With r2SCAN+rVV10, we obtain for the (110) orthorhombic Li-Pt-Zn compound Li4Pt3Zn2 surface (space group Cccm) a surface energy of 1.14 J m⁻².

Calculations on the (100) surface of ThTl3 (space group Pm-3m) with r²SCAN yield a surface energy of 0.84 J m⁻².

With r²SCAN, we obtain for the (0001) surface of GaAl7O12 (space group R-3) a surface energy of 1.70 J m⁻².

With r²SCAN, we obtain for the (111) surface of HfMoN2 (space group Pnma) a surface energy of 2.08 J m⁻².

Calculations on the (10-11) surface of SrMg2Sb2 (space group P-3m1) with r2SCAN+rVV10 yield a surface energy of 0.55 J m⁻².

Calculations on the (310) surface of CoSb3 (space group Im-3) (no spin) with r2SCAN+rVV10 (remark: may be polar) yield a surface energy of 1.20 J m⁻².

Calculations on the (102) orthorhombic Mn-Sn compound Mn3Sn2 surface (space group Pnma) with r²SCAN yield a surface energy of 1.00 J m⁻².

Calculations on the (0001) 2H-LiNbS2 surface with r²SCAN yield a surface energy of 0.67 J m⁻².